Simulation summary

Li2TaNbO6 in C2, -1.5% biaxial strain in the (001) plane
functional: DFT-LDA
d_max from Nb to its first coordination shell: 1.996 Å
(001) out-of-plane strain: -0.086 %